First-principles data

Task: estimate the DFT-HSE06 result for β-Sn3N4(0001) (8.6 Å film).
Answer: calculated band gap 1.05 eV
Measurements on bulk Sn3N4 (γ, spinel, Fd-3m) find a band gap of 1.55 eV.

Task: estimate the DFT (LDA) result for the (010) surface of α-PbF2 [Pnma] (7.7 Å film).
Answer: ionization potential 6.88 eV

Q: What does PET-OMat-S (machine-learned potential) give for Ti(Mn) in cubic MnAuSb [F-43m, #216] (1 in 8) (remark: not the ground state)?
A: The ΔE_sub is -0.22 eV.

Q: What does rev-vdW-DF2 give for tetragonal SnSiC2(110) [I-42d, #122] (10.1 Å film)?
A: The ionization potential is 5.39 eV.